Computed values

DFT (r2SCAN) gives the (100) surface of BaSrAg2Se2F2 in P4mm (ending in BaAgSeF over SrAgSeF, from the bulk band edges) a VBM depth below vacuum of 3.91 eV. hybrid DFT (HSE06) gives the (110) surface of tetragonal AgCd2InSe4 in I-42m, no. 121 (terminated by AgInSe2 over Cd2Se2, from the bulk band edges) a VBM depth below vacuum of 6.03 eV. hybrid DFT (HSE06) predicts that the (11-22) surface of trigonal BaInGaF6 in P3m1, no. 156 (terminated by a half layer of F over InF, from the bulk band edges) has a VBM depth below vacuum of 6.02 eV. hybrid DFT (HSE06) predicts that the (110) surface of monoclinic EuAl3(BO3)4 (europium aluminum borate) in C2, no. 5 (terminated by O over O and Al, from the bulk band edges) has a VBM depth below vacuum of 8.72 eV. hybrid DFT (HSE06) predicts that the (110) surface of stannite copper manganese tin selenide (terminated by MnSnSe2 over Cu2Se2, from the bulk band edges) has a VBM depth below vacuum of 5.48 eV. DFT (r2SCAN) predicts that the (100) surface of orthorhombic Mg2ZnSeS2 in Cmc21, no. 36 (terminated by S over Mg, from the bulk band edges) has a VBM depth below vacuum of 6.45 eV. r²SCAN+rVV10 gives the (100) surface of monoclinic AgInAl4Se8 in C2, no. 5 (terminated by Se over AlSe and AgInAl2Se4, from the bulk band edges) a VBM depth below vacuum of 6.10 eV. r²SCAN+rVV10 predicts that the (010) surface of monoclinic C12H8Ca2O6 in P21/c, no. 14 (terminated by H over HO2, from the bulk band edges) has a VBM depth below vacuum of 5.93 eV. r²SCAN+rVV10 gives the (02-21) surface of rhombohedral C8H2Mn2O6 in R-3, no. 148 (terminated by a half layer of O over O, a half layer of O, C, H, Mn, HO, Mn, HC, O, C, C2O2, 2 C, MnC, C, O, CO, 2 C, 2 C, CO, O, C, MnC, 2 C, C2O2, C, O, HC, Mn, HO, Mn, H, C, 2 O, O, O, 2 O and C, from the bulk band edges) a VBM depth below vacuum of 5.75 eV. DFT (r2SCAN) gives the (001) surface of monoclinic CaMoO4 (calcium molybdate) in C2/m, no. 12 (terminated by 2 O over Ca, from the bulk band edges) a VBM depth below vacuum of 7.44 eV. DFT (r2SCAN) predicts that the (11-1) surface of monoclinic Rb4P2S6·6H2O in P21/c, no. 14 (terminated by 4 H (out of RbS2H4) over O, O (out of RbO), Rb, Rb (out of RbO), RbS2 (out of RbS2H4) and H, from the bulk band edges) has a VBM depth below vacuum of 4.39 eV. hybrid DFT (HSE06) gives the (010) surface of orthorhombic BeSiN2 in Pna21 (ending in BeSiN2 over BeSiN2, from the bulk band edges) a VBM depth below vacuum of 7.58 eV. hybrid DFT (HSE06) predicts that the (110) surface of tetragonal MgCd2ZnTe4 in I-4, no. 82 (terminated by Te over MgCd, from the bulk band edges) has a VBM depth below vacuum of 5.84 eV. r²SCAN+rVV10 predicts that the (010) surface of ZnSnSbP in Cc (ending in SnSb over P, from the bulk band edges) has a VBM depth below vacuum of 4.82 eV. hybrid DFT (HSE06) gives the (110) surface of BaBi2F8 in C2/m (ending in F over BiF, from the bulk band edges) a VBM depth below vacuum of 7.61 eV. r²SCAN+U predicts that the (10-1) surface of monoclinic Y2MnCrO6 in P21/c, no. 14 (terminated by 2 O over O, from the bulk band edges) has a VBM depth below vacuum of 5.07 eV. DFT (r2SCAN) gives the (100) surface of orthorhombic CaAgSb in Pnma, no. 62 (terminated by Ca over Ag, from the bulk band edges) (remark: The ionisation energy lies outside the usual range, so it may be wrong) a VBM depth below vacuum of 1.79 eV. hybrid DFT (HSE06) gives the (001) surface of tetragonal Hg2Cd2ZnTe5 in I-4m2, no. 119 (terminated by a half layer of Hg over Te and Hg, from the bulk band edges) a VBM depth below vacuum of 5.18 eV. hybrid DFT (HSE06) gives the (001) surface of monoclinic NaYO2 (sodium yttrium oxide) in C2/c, no. 15 (terminated by O over NaY, from the bulk band edges) a VBM depth below vacuum of 5.55 eV. hybrid DFT (HSE06) gives the (010) surface of triclinic Gd2Si2O7 (gadolinium pyrosilicate) in P-1, no. 2 (terminated by O (out of 3 O) over O, 2 O (out of 3 O) and Si, from the bulk band edges) a VBM depth below vacuum of 8.30 eV. hybrid DFT (HSE06) gives the (310) surface of Mg3ZnO4 in Pm-3m (ending in MgZnO2 over Mg2O2, from the bulk band edges) a VBM depth below vacuum of 5.53 eV. hybrid DFT (HSE06) predicts that the (100) surface of cubic Ba2InRuO6 in Fm-3m, no. 225 (terminated by O over 2 Ba, from the bulk band edges) has a VBM depth below vacuum of 4.30 eV. hybrid DFT (HSE06) gives the (110) surface of tetragonal Mg2HgCdS4 in I-42m, no. 121 (terminated by HgCdS2 over Mg2S2, from the bulk band edges) a VBM depth below vacuum of 7.03 eV. hybrid DFT (HSE06) gives the (01-15) surface of rhombohedral Zr2Ru3Sb2 in R3m, no. 160 (terminated by Sb over Ru, from the bulk band edges) a VBM depth below vacuum of 4.22 eV.